Simulation summary

Crystal & System & Functional & Remark & pre-modification mean ICOHP of the back bonds to N that survive, at surface Si that becomes bonded to 1 added Cl [eV] & Average Si-N back-bond ICOHP after surface modification (unbroken bonds, surface Si with 1 added Cl) [eV] \\
\hline
β-Si$_3$N$_4$(0001) with 6.0 OH and 6.0 NH per nm², after Cl-for-OH exchange at 0.7 per nm² & simulation cell with a 1.50 nm² cross-section parallel to the surface & r2SCAN+rVV10 & from a provisional projection; the starting surface has a lower form & -8.18 & -8.20 \\